First-principles data

Formula & Symmetry & Method & Result \\
\hline
BiBr3 & R-3c & Meep, on r2SCAN with the gap of HSE06 & extinction ratio of the wire-grid polariser at a wavelength of 248 nm 29.4 dB; TM transmittance of the wire-grid polarizer at 248 nm 45 % \\
triclinic Zn5O8H8Br6 & No. 2 & r2SCAN+rVV10 & modulus of rigidity 11 GPa; tensile modulus 30 GPa \\